Simulation summary

Task: estimate the r2SCAN+rVV10 result for a free-standing (001) film of 6 cation layers cut from polar orthorhombic (Pca21) Hf0.5Zr0.5O2 (polar axis c, Hf and Zr in alternate planes, with 1 × (O added as a peroxide) on each face per 26 Å² cell, faces named by its polarization as cut) (remark: not checked against measurements; the film left that phase as it relaxed, and what it became depends on the search).
Answer: mean cation–O bond length for 2-coordinate O on the negatively polarized surface 2.03 angstrom, mean net atomic charge from Bader analysis for oxygen bonded to 2 cations on the face at the negative end of the polarisation -1.26 e, mean cation–O bond length for 3-coordinate O on the negatively polarized surface 2.05 angstrom, mean net atomic charge from Bader analysis for oxygen bonded to 3 cations on the face at the negative end of the polarisation -1.27 e, mean cation–O bond length for 4-coordinate O on the negatively polarized surface 2.24 angstrom and mean net atomic charge from Bader analysis for oxygen bonded to 4 cations on the face at the negative end of the polarisation -1.36 e

Q: What does r2SCAN+rVV10 give for a vacuum-separated HfO2 (010) slab containing 6 cation planes and constructed from the antipolar orthorhombic structure (space group Pbca) (indexed on a 10.0 × 5.2 × 5.0 Å cell, at +3% biaxial strain, bare) (remark: not checked against measurements)?
A: The average bond length d_avg of surface O coordinated to 2 metal atoms is 1.95 angstrom, the mean Bader charge of 2-coordinate oxygen at the surface is -1.22 e, the average bond length d_avg of surface O coordinated to 3 metal atoms is 2.10 angstrom, the mean Bader charge of 3-coordinate oxygen at the surface is -1.33 e, the average bond length d_avg of surface O coordinated to 4 metal atoms is 2.20 angstrom and the mean Bader charge of 4-coordinate oxygen at the surface is -1.37 e.